{"compound": "Mn₂Fe₇Si₃", "space_group": "Cmcm", "method": "r2SCAN", "net spin moment [μ_B/atom]": 1.88}
{"compound": "Zr₃₆BeAl₁₇C₁₈", "space_group": "P-6m2", "method": "r2SCAN", "net spin moment [μ_B/atom]": 0.00}
{"compound": "HgW2SeS3", "space_group": "P2/m", "method": "r2SCAN", "net spin moment [μ_B/atom]": 0.00}
{"compound": "W₃Mo₂O₁₅", "space_group": "R3c", "method": "r2SCAN+U+rVV10", "net spin moment [μ_B/atom]": 0.00}
{"compound": "Pr₅Pt₂Bi", "space_group": "I4/mcm", "method": "PBEsol", "remark": "4f moments left out", "net spin moment [μ_B/atom]": 0.00}
{"compound": "Hf₂Ni₂AlSb", "space_group": "I-42d", "method": "r2SCAN", "net spin moment [μ_B/atom]": 0.00}
{"compound": "Nb4W4CuHg", "space_group": "C2/m", "method": "r2SCAN", "net spin moment [μ_B/atom]": 0.00}
{"compound": "Y₇Ir₁₆O₄₅(BO₃)", "space_group": "P31m", "method": "r2SCAN", "remark": "the magnetic order is undecided", "net spin moment [μ_B/atom]": 0.10}